{"formula": "amorphous InGaZnO4 with 6.9 OH groups/nm²", "case": "surface Ga atom (bonded to 4 O, and to N of the adsorbate; 0.9 Å below the adsorbate-free surface's top heavy atom; one of 2 alike) beside intact adsorbed Sn(NMe2)4, coverage = 0.86/nm2", "xc": "PBEsol ΔSCF on r2SCAN+rVV10 geometries", "remark": "its lab check passed, but had no case like this; one small patch, and a learned potential made the glass; the surface is metastable, as it has a lower form; its calibration, in a metal, may not carry over; at best metastable, as a reacted form is lower", "BE(Ga 2p3/2) relative to E_vac of the surface prior to adsorption (single-line experimental calibration) [eV]": 1121.81}